According to r2SCAN meta-GGA, monoclinic Ca3Ga2 in C2/c has a V/N of 27.1 Å3/atom.

At the r²SCAN+rVV10 level, orthorhombic CsGd2CuSe3S in Cmcm shows a computed E_g of 1.21 eV.

According to r2SCAN meta-GGA, rhombohedral Cu3Ag in R-3m has a first-neighbor distance r(Cu–Cu) of 2.50 Å and a first-neighbor distance r(Ag–Ag) of 2.67 Å.

At the r²SCAN+rVV10 level, KTcBr6Cl in P1 shows an effective mass of electrons at an angle of 22° to the crystallographic c axis of 8.1 m₀, an effective electron mass at 15° to the b* axis of 15 m₀ and an effective electron mass at 17° to the [11−1] direction of 31 m₀.

According to r²SCAN+rVV10, C7H3N2O6Rb in C2/c has a number of electrons in occupied 2p states per N atom of 1.8, a centroid of the occupied N 2p PDOS (E_VBM = 0) of -7.96 eV, a number of electrons in occupied 1s states per H atom of 0.6 and a centroid of the occupied H 1s PDOS (E_VBM = 0) of -5.83 eV.

At the r2SCAN meta-GGA level, Cu2ZnF8 in P21/c shows a single-crystal elastic constant C46 of 3.2 GPa.

According to r2SCAN meta-GGA, orthorhombic CoNiCuGe2 in Pmma has a log-log slope of magnetic moment versus volume of 8.97 and a bulk modulus under hydrostatic loading of 156 GPa.

According to r2SCAN meta-GGA, orthorhombic Sr2PdPtAl4 in Amm2 has an optical reflectivity R at 450 nm of 40 %, an optical reflectivity R at 550 nm of 46 %, an optical reflectivity R at 633 nm of 58 % and an optical reflectivity R at 650 nm of 59 %.